Task: estimate the PET-MAD-S 1.6 (machine-learned potential) result for Hf3Mo (Immm).
Answer: bulk modulus B_0 113 GPa

Task: estimate the DFT (PBEsol) result for Sr3Sc2Cu2O5Se2 (I4/mmm).
Answer: bulk modulus B_0 96 GPa

Q: What does hybrid DFT (HSE06) give for Hf2Rh3Y (P4/mmm)?
A: The bulk modulus B_0 is 152 GPa.

Q: What does PET-MAD-S 1.6 (machine-learned potential) give for RbNaPtC2 (P3m1)?
A: The bulk modulus B_0 is 43 GPa.

Task: estimate the SevenNet-l3i5 (machine-learned potential) result for Mg3Te7Zn4 (R3m).
Answer: bulk modulus B_0 39 GPa

Q: What does PET-MAD-S 1.6 (machine-learned potential) give for BiLi2Te4Y (P2/m)?
A: The bulk modulus B_0 is 31 GPa.

Q: What does DFT (PBEsol) give for Hf2Ta2C3N (Pmmm)?
A: The bulk modulus B_0 is 291 GPa.

Q: What does DFT (PBEsol) give for ReTa4 (R-3m)?
A: The bulk modulus B_0 is 241 GPa.

Q: What does HISS give for TaW3 (Immm)?
A: The bulk modulus B_0 is 311 GPa.

Task: estimate the PET-OMat-S+D3(BJ) (machine-learned potential) result for GeO8Sr6 (Fm-3m).
Answer: bulk modulus B_0 92 GPa

Q: What does MACE-MPA-0 (machine-learned potential) give for IrSb2 (Fm-3m)?
A: The bulk modulus B_0 is 114 GPa.

Q: What does DFT (PBEsol) give for CoCuPt2 (Pmmm)?
A: The bulk modulus B_0 is 240 GPa.

Task: estimate the PET-MAD-S 1.6 (machine-learned potential) result for Cs2HfLi2Se4 (C222).
Answer: bulk modulus B_0 18 GPa

Task: estimate the PET-OMat-S (machine-learned potential) result for Ru3W5 (Cmmm).
Answer: bulk modulus B_0 286 GPa

Q: What does DFT (PBEsol) give for HfNbV4 (F-43m)?
A: The bulk modulus B_0 is 178 GPa.

Q: What does MACE-MPA-0 (machine-learned potential) give for AsCsKNa (P-3m1)?
A: The bulk modulus B_0 is 10 GPa.

Task: estimate the DFT (r2SCAN) result for Sr5Te2S2Se (C2/m).
Answer: bulk modulus B_0 42 GPa

Q: What does PET-OMat-S (machine-learned potential) give for In2LiPS2 (I-4m2)?
A: The bulk modulus B_0 is 42 GPa.

Task: estimate the PET-OMat-S (machine-learned potential) result for CoGa3Y2 (Cm).
Answer: bulk modulus B_0 79 GPa

Task: estimate the SevenNet-0 (machine-learned potential) result for ordered Ta0.5Nb0.5W (P2/m).
Answer: bulk modulus B_0 251 GPa

Q: What does MACE-MPA-0 (machine-learned potential) give for Al2Si2O7 (C2/m)?
A: The bulk modulus B_0 is 171 GPa.

Q: What does DFT (r2SCAN) give for HfPtSi (Pnma)?
A: The bulk modulus B_0 is 209 GPa.

Q: What does DFT (r2SCAN) give for Al2InN4Sc (I-4)?
A: The bulk modulus B_0 is 174 GPa.

Task: estimate the DFT (PBEsol) result for Lu2MgO6Sn (R-3).
Answer: bulk modulus B_0 119 GPa

Task: estimate the hybrid DFT (HSE06) result for AgCu2Gd3O6 (C2/m).
Answer: bulk modulus B_0 116 GPa

Q: What does SevenNet-l3i5 (machine-learned potential) give for silver hexafluoroantimonate (R-3)?
A: The bulk modulus B_0 is 5 GPa.

Task: estimate the PET-MAD-S 1.6 (machine-learned potential) result for Sr2Ca2Bi2S (I4/mmm).
Answer: bulk modulus B_0 35 GPa

Task: estimate the SevenNet-0 (machine-learned potential) result for V2CGa (R-3m).
Answer: bulk modulus B_0 167 GPa

Q: What does PET-MAD-S 1.6 (machine-learned potential) give for Li2Rb2SeTe (P4mm)?
A: The bulk modulus B_0 is 22 GPa.

Task: estimate the PET-OMAD-S (machine-learned potential) result for As2ScV2Zr (I4mm).
Answer: bulk modulus B_0 141 GPa

Task: estimate the DFT (PBEsol) result for Pb6SeTe5 (C2/m).
Answer: bulk modulus B_0 46 GPa

Q: What does PET-MAD-S 1.6 (machine-learned potential) give for Al4Ca2CuPd (Amm2)?
A: The bulk modulus B_0 is 58 GPa.